[DFT-PBEsol] Ti2NbC3 (space group Pnma): E_form = -0.8 eV atom⁻¹
[DFT-r2SCAN] MgCoSi2 (space group Cmcm): E_form = -0.3 eV atom⁻¹
[r²SCANh] Ba8Sr8HfTi15O48 (space group I4mm): E_form = -3.5 eV atom⁻¹
[DFT-r2SCAN] ScPuO4 (space group R-3m): E_form = -3.4 eV atom⁻¹
[DFT-r2SCAN] Zn2SiO4 phase II: E_form = -2.2 eV atom⁻¹; vs measured: Zn2SiO4 (willemite, R-3): formation enthalpy -1636.5 kJ/mol (298 K)
[DFT-r2SCAN] Zr30Nb6C35Cl (space group Cm), NM calculation: E_form = -1.0 eV atom⁻¹
[r²SCAN+rVV10] PbZnO3 (space group R-3): E_form = -1.3 eV atom⁻¹
[DFT-r2SCAN] TiV3C2As2 (space group P3m1): E_form = -0.7 eV atom⁻¹
[DFT-r2SCAN] Pt2As2N (space group P-3m1): E_form = 0.0 eV atom⁻¹
[r²SCAN+U+rVV10] CuCdVO4 (space group Cmcm): E_form = -1.7 eV atom⁻¹
[DFT-r2SCAN] Sc5In2Bi2 (space group Cmce): E_form = -0.7 eV atom⁻¹
[DFT-HSE06] Pb2O3 (space group P21/c): E_form = -0.9 eV atom⁻¹; vs measured: formation enthalpy -491.7 kJ/mol (298 K)
[DFT-PBEsol] Hf6CN2 (space group P-31m): E_form = -1.1 eV atom⁻¹
[r²SCAN+rVV10] NiSb15Si16Te48 (space group R3): E_form = -0.1 eV atom⁻¹
[DFT-r2SCAN] CsVO3 (space group Pbcm): E_form = -2.6 eV atom⁻¹
[r²SCAN+rVV10] Tm5Te8 (space group C2/m): E_form = -1.5 eV atom⁻¹